Computed values

diamond cubic Si, Fe in an interstitial position next to a substitutional In impurity, charge +1, spin 2, about Cs symmetry, nucleus: Si with 4 Si at 2.36 to 2.41 Å and 1 Fe at 2.83 Å, 2.83 Å from the atom with the most spin by r2SCAN on HSE06 geometries (remark: the isotropic part lacks core polarization) → A$_{iso}$(²⁹Si) -3.27 MHz, axial component b of the ²⁹Si hyperfine tensor (A∥ = a + 2b) 0.02 MHz